Computed values

Within PBEsol on rescaled r2SCAN geometries, cleavage through a sheet of Sb on Rh sites in the (111) plane of Rh (space group Fm-3m) (4.0 Sb per nm² or 1 per 4 primitive cells of the plane, neutral cell, cut between atomic planes 2.19 Å apart) (remark: the same calculation in r2SCAN missed its lab check) is found to have a change in relaxed cleavage energy per antimony atom (energy of segregation from the crystal to the cleaved surface, negative means embrittlement) of -1.58 eV and a relaxed (W_sep − W_sep,pure)/W_sep,pure of -20.8 %.